{"compound": "Ba3Bi2MgO9", "space_group": "#164", "method": "r²SCAN with spin–orbit coupling", "remark": "The undoped crystal's own electrons and holes change the coefficient by 10 μV/K or more up to 10²¹ per cm³ at 300 K, up to 10²¹ at 600 K and up to 10²¹ at 900 K, and the second set's often at heavier doping and lower temperature too. Those values, of which some even have their sign reversed, hang on the overlap, and on giving electrons and holes the same relaxation time. r2SCAN can close a real gap. HSE06 gives these bands a gap of 0.74 eV", "conductivity-to-relaxation-time ratio (undoped, a direction, 300 K) [×10¹⁸ per Ω m s]": 2.8, "conductivity-to-relaxation-time ratio (undoped, a direction, 600 K) [×10¹⁸ per Ω m s]": 5.9, "conductivity-to-relaxation-time ratio (undoped, a direction, 900 K) [×10¹⁸ per Ω m s]": 9.7, "intrinsic c-axis conductivity normalised by the relaxation time τ at room temperature [×10¹⁸ per Ω m s]": 3.0, "intrinsic c-axis conductivity normalised by the relaxation time τ at 600 K [×10¹⁸ per Ω m s]": 5.9, "intrinsic c-axis conductivity normalised by the relaxation time τ at 900 K [×10¹⁸ per Ω m s]": 9.1}
{"compound": "lanthanum diarsenide", "space_group": "#14", "method": "r²SCAN with spin–orbit coupling", "remark": "The undoped crystal's own electrons and holes change the coefficient by 10 μV/K or more up to 10¹⁸ per cm³ at 300 K, up to 10¹⁹ at 600 K and up to 10²⁰ at 900 K, and the second set's often at heavier doping and lower temperature too. Those values, of which some even have their sign reversed, hang on the gap, and on giving electrons and holes the same relaxation time. r2SCAN usually makes a gap too narrow. HSE06 gives these bands a gap of 0.37 eV", "electrical conductivity per relaxation time σ/τ of the undoped material at room temperature [×10¹⁸ per Ω m s]": 0.0093, "electrical conductivity per relaxation time σ/τ of the undoped material at 600 K [×10¹⁸ per Ω m s]": 0.41, "electrical conductivity per relaxation time σ/τ of the undoped material at 900 K [×10¹⁸ per Ω m s]": 1.8}
{"compound": "IrSb2", "space_group": "#14", "method": "HSE06 with spin–orbit coupling", "largest principal value of the undoped σ/τ tensor at 600 K [×10¹⁸ per Ω m s]": 0.010, "largest principal value of the undoped σ/τ tensor at 900 K [×10¹⁸ per Ω m s]": 0.24, "electrical conductivity divided by relaxation time (undoped, second-best conducting axis, 600 K) [×10¹⁸ per Ω m s]": 0.0062, "electrical conductivity divided by relaxation time (undoped, second-best conducting axis, 900 K) [×10¹⁸ per Ω m s]": 0.15, "undoped conductivity-to-relaxation-time ratio in the third most conductive principal direction at 600 K [×10¹⁸ per Ω m s]": 0.0055, "undoped conductivity-to-relaxation-time ratio in the third most conductive principal direction at 900 K [×10¹⁸ per Ω m s]": 0.13}
{"compound": "Ca4Ni3C5", "space_group": "#12", "method": "r²SCAN with spin–orbit coupling", "remark": "The undoped crystal's own electrons and holes change the coefficient by 10 μV/K or more up to 10²¹ per cm³ at 300 K, up to 10²¹ at 600 K and up to 10²¹ at 900 K, and the second set's often at heavier doping and lower temperature too. Those values, of which some even have their sign reversed, hang on the overlap, and on giving electrons and holes the same relaxation time. r2SCAN can close a real gap. HSE06 gives these bands no gap", "undoped conductivity-to-relaxation-time ratio in the third most conductive principal direction at room temperature [×10¹⁸ per Ω m s]": 19, "undoped conductivity-to-relaxation-time ratio in the third most conductive principal direction at 600 K [×10¹⁸ per Ω m s]": 19, "undoped conductivity-to-relaxation-time ratio in the third most conductive principal direction at 900 K [×10¹⁸ per Ω m s]": 20}